First-principles data

| Formula | Case | Method | Remark | Result |
|---|---|---|---|---|
| amorphous SiO2 with 4.1 OH per nm² | reaction O-H* + O-AlEt2* → (O)2AlEt* + C2H6 (later ligand exchange; following O-H* + AlEt3 → O-AlEt2* + C2H6; the grafted Al is bonded to one O and one OH of the surface), 1.45 nm² cell | r2SCAN+rVV10 | one patch of a glass that a learned potential made | zero-point correction to the activation barrier -0.06 eV; zero-point correction to the reaction energy (to the separated products) -0.02 eV |
| Si(111) capped by a monolayer of H, one on each topmost Si | etch step (*Si)3SiCl + HCl(g) → (*Si)2SiCl2 + *SiH (HCl breaking the Si-Si back bond), in-plane supercell area: 1.15 nm2 | r2SCAN+rVV10 | other bonds change too | zero-point correction to the activation barrier (from the adsorbed state) -0.06 eV; zero-point correction to the transition-state energy (relative to the separated reactants) -0.02 eV; zero-point correction to the reaction energy (from the separated reactants to the product) 0.07 eV |